Simulation summary

crystal & symmetry & case & theory & remark & result \\
\hline
Ni5AsTe2 & - & sheet & MS-PBEl & - & calculated gap between filled and empty levels 0.000 eV \\
ScSb5Se6Te3 & Cm & sheet, 1 layer & rVV10 & doubtful & electron affinity 4.14 eV \\
La3Ni2IrZn3 & P-6 & - & LAK & doubtful: it includes the strain energy of another functional's geometry & energy of mixing from LaIrZn and LaNiZn in the P-62m structure -11.67 meV/atom \\
PdNi3GeSi3 & R3 & neutral Si vacancy, 32-atom cell, from the pure elements & DFT (PBEsol) & - & formation energy -0.43 eV \\
Sc8AsPBi6 & Immm & - & DFT (PBEsol) & - & formation energy -0.87 eV/atom \\
In2BiTe & Cmcm & (0 0 1) surface, thickness t = 9.2 Å & r²SCAN+D4 & - & surface energy 0.35 J/m2 \\
MoIr2 & Pnma & Pt substituting for Ir (site 2 of 2), 1 in 16 & r²SCAN+SOC & - & substitution energy 0.20 eV \\
Zr6NO & P-31c & phosphorus incorporated on the oxygen sublattice, sublattice concentration 1/4 & SOGGA & doubtful: it includes the strain energy of another functional's geometry & substitution energy 3.69 eV \\